Simulation summary

| compound | space group | functional | result |
|---|---|---|---|
| ZnHfTeO₆ | P-31c | r2SCAN | bandgap pressure coefficient αP 39.3 meV/GPa; calculated bandgap volume deformation potential αV -5.02 eV; calculated aV (lowest direct gap) -4.41 eV; bulk modulus B 128 GPa |
| CaIrGeSi₂ | I4mm | r2SCAN | volume 18.0 Å3/atom |
| Ti2Al | P63/mmc | r2SCAN | ε″ (interband, 0.5 eV) 26; ε″ (interband, 0.75 eV) 22; ε″ (interband, 1 eV) 28; ε″ (interband, 1.25 eV) 28; ε″ (interband, 1.5 eV) 24; ε″ (interband, 2 eV) 24 |
| ZnRh₃O₆ | Cmmm | r2SCAN | ρλ product along the least favorable axis 44.4 ×10⁻¹⁶ Ω m²; transport spin polarization Pt -7 % |
| Ca₂CoRu₃Si₄ | P-4m2 | r2SCAN | ⟨q_Bader⟩(Ca) 1.42 e; ⟨q_Bader⟩(Co) -0.41 e; ⟨q_Bader⟩(Ru) -1.14 e; ⟨q_Bader⟩(Si) 0.25 e |
| TiRhPtCu | Pmmm | r2SCAN | plasma frequency 2.93 eV; root mean square (RMS) electron velocity on the Fermi surface 5.11 ×10⁵ m/s; resistivity–mean free path product (ρλ) 32.1 ×10⁻¹⁶ Ω m²; minimum unscreened plasma frequency 2.59 eV; largest intraband plasma frequency 3.28 eV; resistivity–mean free path product along the best axis 27.1 ×10⁻¹⁶ Ω m² |
| SrMgO2 | Pnma | r2SCAN shifted to the HSE06 gap | refractive index na at 589 nm 1.80; real part of the refractive index for E ∥ b at 589 nm 1.80; real part of the refractive index for E ∥ c at 589 nm 1.81 |
| Cs2CaGeBr6 | Fm-3m | r2SCAN+rVV10 | ⟨q_Bader⟩(Cs) 0.87 e; ⟨q_Bader⟩(Ca) 1.54 e; ⟨q_Bader⟩(Ge) 1.06 e; ⟨q_Bader⟩(Br) -0.72 e |
| MoRu₃Al₂ | P4/mmm | r2SCAN | shear modulus 111 GPa; tensile modulus 288 GPa; Poisson's coefficient ν 0.30; crystal density 9.12 g/cm³; bulk modulus B 240 GPa; universal elastic anisotropy index 0.39 |
| Ca₂ZrIr₄Ga₃ | P-4m2 | r2SCAN | per-atom electron population of the occupied Zr(4d) states 2.9; occupied Zr 4d band center relative to the Fermi level -2.80 eV; per-atom electron population of the occupied Ir(5d) states 8.2; occupied Ir 5d band center relative to the Fermi level -2.45 eV; per-atom electron population of the occupied Ga(4s) states 1.3; occupied Ga 4s band center relative to the Fermi level -6.93 eV |
| Mg₃Rh₂Pt | Cmmm | r2SCAN | ΔEf -0.64 eV/atom |
| Rb₂TiP₂ | Ibam | r2SCAN+rVV10 | electron density-of-states effective mass 2.1 mₑ; CB effective density of states at 300 K 7.5e+19 per cm³; splitting between the lowest and second-lowest conduction bands 0.04 eV; mh 0.45 mₑ; valence band DOS mass 0.99 mₑ; effective DOS Nv (T = 300 K) 2.5e+19 per cm³ |